Formula, Space group, Functional, B0 [GPa]
ordered Ba0.5Sr0.5In2O4, #6, GGA-PBEsol, 108
CsKTe, #216, PET-OMat-S+D3(BJ) (machine-learned potential), 13
CaRhSn3, #107, GGA-PBEsol, 73
N3Ta2W, #155, GGA-PBEsol, 379